Crystal	Symmetry	Case	Method	Mean Si–As distance over 4 neighbors of the defect Si atom in a 64-site cell with one k-point [Å]
CuAu-I ordered In₀.₅Ga₀.₅As	P4̄m2	Ga-site Si next to Ga-site Zn, alternating In and Ga (001) layers (actual alloy largely disordered), q = 0, point group Cs	PBEsol at r2SCAN's lattice	2.415